{"formula": "Nb₂PdSi₂", "sg": "Immm", "case": "+1.5% strain along [100], no Poisson relaxation", "xc": "PET-OMat-S (machine-learned potential)", "remark": "without LO-TO splitting", "highest Γ-point phonon frequency [1/cm]": 454}